Simulation summary

With HSE, we obtain for SrGe(BO3)2 in R-3 a calculated band gap of 6.5 eV. With HSE, we obtain for C₂₂H₁₂S in P2₁ a calculated band gap of 2.5 eV.